r2SCAN+rVV10 gives LaCoNiP₂(100) surface (I4̄m2) (5.7 Å thick film) (remark: doubtful: it includes the strain energy of another functional's geometry) a surface energy γ of 1.7 J m⁻². r2SCAN+SOC predicts that Li₄UO₅(110) surface (I4/m) (9.5 Å thick film) (remark: doubtful: it includes the strain energy of another functional's geometry) has a surface energy γ of 0.6 J m⁻². DFT-LDA gives AuAsTe(001) surface (P2₁/c) (12.9 Å thick film) (remark: doubtful: it includes the strain energy of another functional's geometry) a surface energy γ of 0.6 J m⁻². MACE-MPA-0 (machine-learned potential) predicts that the (001) surface of YAl (Cmcm) (6.6 Å film) has a surface energy γ of 1.1 J m⁻². GGA-PBEsol predicts that V₃Mo₂Rh(101) surface (P4/mmm) (8.6 Å thick film) has a surface energy γ of 3.1 J m⁻². GGA-PBEsol gives V₈Au(100) surface (I4/mmm) (17.7 Å thick film) (remark: doubtful: a missing or small moment may come from starting with too little spin, or none) a surface energy γ of 3.1 J m⁻². r2SCAN+rVV10 predicts that Ni₅O₈(100) surface (C2/m) (9.0 Å thick film) (remark: not the ground state) has a surface energy γ of 1.0 J m⁻². GGA-PBEsol gives NbRh₅In₄(110) surface (P4/mmm) (8.6 Å thick film) a surface energy γ of 1.6 J m⁻². PET-MAD-S 1.6+D3(BJ) (machine-learned potential) gives RuSn(110) surface (Pm3̄m) (4.5 Å thick film) a surface energy γ of 1.6 J m⁻². GGA-PBEsol gives Sr₂RuH₆(110) surface (Fm3̄m) (10.6 Å thick film) a surface energy γ of 0.8 J m⁻². GGA-PBEsol gives the (100) surface of TaB2 (I41/amd) (9.5 Å film) a surface energy γ of 2.8 J m⁻². HISS gives TiAg₂(101̄1) surface (P6/mmm) (11.1 Å thick film) (remark: doubtful: it includes the strain energy of another functional's geometry) a surface energy γ of 1.1 J m⁻². r2SCAN meta-GGA predicts that PtAg₂Cu₃(110) surface (Pmmm) (8.8 Å thick film) has a surface energy γ of 1.2 J m⁻². PET-OMat-S (machine-learned potential) predicts that the (100) surface of MnFe2Ni3 (C2/m) (7.4 Å film) has a surface energy γ of 2.4 J m⁻². PET-OMAD-S (machine-learned potential) gives Au₂Cu₁₃(010) surface (P1̄) (10.8 Å thick film) a surface energy γ of 1.7 J m⁻². MEAM (force field) predicts that the (100) surface of Mn5Co2 (C2/c) (10.7 Å film) has a surface energy γ of 1.7 J m⁻². HSE06 hybrid DFT gives Sr₃SSe₂(112̄0) surface (P3̄m1) (10.8 Å thick film) a surface energy γ of 0.8 J m⁻². r2SCAN+D4 gives Cs₂CaCdI₆(101̄0) surface (P3̄m1) (7.1 Å thick film) a surface energy γ of 0.1 J m⁻². HSE06 hybrid DFT predicts that Ti₂Al(101̄0) surface (P6₃/mmc) (3.9 Å thick film) (remark: doubtful: it includes the strain energy of another functional's geometry) has a surface energy γ of 2.5 J m⁻². N12 gives LaZrTe₃(100) surface (C2/m) (12.6 Å thick film) (remark: doubtful: it includes the strain energy of another functional's geometry) a surface energy γ of 0.3 J m⁻². GGA-PBEsol predicts that the (100) surface of Cs3PtO4 (I4/mmm) (10.1 Å film) has a surface energy γ of 0.4 J m⁻². rev-vdW-DF2 gives Sr₄S₃(101̄1) surface (R3̄m) (10.9 Å thick film) (remark: doubtful: it includes the strain energy of another functional's geometry) a surface energy γ of 0.9 J m⁻². optPBE-vdW gives the (110) surface of Rh2NiSn (Fm-3m) (6.5 Å film) (remark: doubtful: it includes the strain energy of another functional's geometry) a surface energy γ of 1.5 J m⁻². r2SCAN meta-GGA gives FeRh₂Ge(100) surface (I4/mmm) (4.0 Å thick film) a surface energy γ of 1.9 J m⁻².